DFT results

transition-state theory with Eckart tunneling on ωB97M-V//ωB97X-D3(BJ) (ωB97X-V for some structures) gives the gas-phase reaction MoOCl4 + HOSiH2OSiH2OH → Mo(OSiH2OSiH2OH)(OH)Cl4 (second reactant: a molecular model of a pair of neighbouring silanols; surface modeled: silica) (remark: not checked against measurements; a proton relay through the neighboring OH wasn't searched, and can be far lower) a log10 of the reaction efficiency k/k_coll at 100 °C in the high-pressure limit of -20.0, a log10 of the reaction efficiency k/k_coll at 200 °C in the high-pressure limit of -17.2, a log10 of the reaction efficiency k/k_coll at 300 °C in the high-pressure limit of -15.4 and a log10 of the reaction efficiency k/k_coll at 400 °C in the high-pressure limit of -14.1.
RPBE//rev-vdW-DF2 predicts that Si(CH3)(OCH(CH2N(CH3)2)(CH3)) adsorbed on Cu(111) (remark: the same calculation in rev-vdW-DF2 missed its lab check) has a formation energy referenced to gas-phase CH₄, SiH₄, H₂O, NH₃ and H₂ of 6.16 eV.
optB88-vdW//rev-vdW-DF2 gives the reaction Rh(EtCp)(chd)(g) → Rh(s) + 35/4 C(s) + 17/4 CH4(g) (chd: 1,3-cyclohexadiene) (remark: this method missed its lab check, putting depositions too far uphill) a ΔE_rxn (electronic) of -5.29 eV, a Gibbs reaction energy at 200 °C, all gases at 1 bar each of -7.44 eV, a Gibbs reaction energy at 300 °C, all gases at 1 bar each of -7.83 eV and a Gibbs reaction energy at 400 °C, all gases at 1 bar each of -8.21 eV.
HSE06 (partly with r²SCAN force constants) + T-matrix predicts that a Cr substitutional on C (CrC) in zinc blende SiC (defect charge +1, spin moment 3 μB, off-center Cr in a vacancy-interstitial-like configuration) (remark: not checked against measurements; the defect's scattering is probably a little low; a weak resonance can come from the cell's size; leaves out scattering by the defect's spin or reorientation) has a resonance frequency for phonon scattering of 4.2 THz.
PBEsol gives antisite disorder in CuAl in C2/m (long-range order parameter 0.90, where 1 is ordered and 0 random) an atomic RMSD from ideal lattice sites of 0.08 angstrom and a largest principal strain against the perfect crystal at equal volume (in any cell, uncertain by up to 2 points) of 0.7 %.
r²SCAN on r²SCAN+rVV10 geometries predicts that a free-standing (001) film of 6 cation layers cut from tetragonal (P42/nmc) ZrO2 (indexed on a 3.6 × 3.6 × 5.2 Å cell, with 2 HF taken up on each face per 26 Å² cell) (remark: not checked against measurements) has a parent bulk phase energy with the monoclinic (P21/c) bulk set to zero of 79.8 meV per cation.
transition-state theory on r²SCAN+rVV10 (no better than guessing on published processes) gives the initial uptake of tetrakis(dimethylamido)hafnium after the inhibitor bis(dimethylamino)dimethylsilane (100 Pa; a layer with a one-molecule gap in each cell wherever it stays) on bare Ru(0001) surface relative to amorphous HfO₂ with 6.7 OH nm⁻² (precursor pressure of 10 Pa) (remark: this method missed its lab check on sticking probabilities; first steps on ideal surfaces, not a film's selectivity; one patch of a glass that a learned potential made; this approach missed its lab check on selectivity; uptake on HfO2 may be too high; uptake on Ru(0001) is rough) a log10 of the uptake rate ratio of Ru(0001) to HfO₂ at 150 °C of -0.7, a log10 of the uptake rate ratio of Ru(0001) to HfO₂ at 250 °C of -2.5 and a log10 of the uptake rate ratio of Ru(0001) to HfO₂ at 350 °C of -3.7.
harmonic transition-state theory on optB88-vdW//rev-vdW-DF2 predicts that the reaction HCl* → Cl* + H* on Si-terminated CoSi2(111) precovered with 8.1 Cl per nm² (surface cell area 1.12 nm²) (remark: the same calculation in rev-vdW-DF2 missed its lab check on clean surfaces' barriers; the surface itself rearranges; the barrier may be too high, as the path starts above the reactants' lowest state) has a log₁₀ of the forward rate constant kf (s⁻¹) at 200 °C of -8.6, a log₁₀ of the forward rate constant kf (s⁻¹) at 300 °C of -5.3, a log₁₀ of the forward rate constant kf (s⁻¹) at 400 °C of -2.9 and a common logarithm of the rate constant of the back reaction in s⁻¹ per site, at 300 °C and unit coverages of 2.7.
HSE06 on r²SCAN geometries predicts that a Zn atom (bonded to 4 O; 2.75 Å from the defect) at interstitial H (charge -1; as H on metal; nearest metals Zn at 1.6 Å, Zn at 1.7 Å, Zn at 2.7 Å, Zn at 2.8 Å and In at 2.8 Å) in amorphous In-Zn oxide (In:Zn = 1:5) (remark: such values missed their lab check; a learned potential made the glass; usually not the lowest form at this charge) has a C_Q(⁶⁷Zn) of 21.4 MHz.
r²SCAN+rVV10 predicts that antipolar orthorhombic (Pbca) HfO₂ with Y on 6.25% of cation sites, compensating vacancies on 1.56% and uncompensated vacancies on 1.56% of O sites (no applied stress, one SQS realization with cell contents Hf₃₀Y₂O₆₂) has a volume per cation site of 33.24 Å3.
HSE06-D3(BJ)//r²SCAN+rVV10 predicts that the reaction Zn(NH2)2* → Zn vacancy + Zn(NH2)2(g) at a top Zn atom (originally bonded to 4 F and 1 O) on fluorinated wz-ZnO(101̄0), 11.9 F nm⁻² (1.34 nm² surface cell) (remark: not checked against measurements; the surface is metastable, as it has a lower form) has an etch product desorption energy of 3.42 eV.
ωB97X-D3(BJ) predicts that gaseous SnH2Cl2⁺ (doublet, cation of: dichlorodihydridotin) has a Sn partial atomic charge (Hirshfeld) of 0.74 e, a Hirshfeld charge per H atom of 0.02 e, a Hirshfeld charge per Cl atom of 0.11 e, an unpaired spin population on tin from Hirshfeld analysis of 0.00, a Hirshfeld spin population per H atom of 0.00 and a Hirshfeld spin population per Cl atom of 0.50.